DFT results

the study of a defect (r²SCAN+rVV10, against HSE06's band edges) predicts that interstitial hydrogen (H_i) in H2P2Pd (P21/c) has a mid-gap defect formation energy in the most favourable chemical-potential limit of 1.40 eV.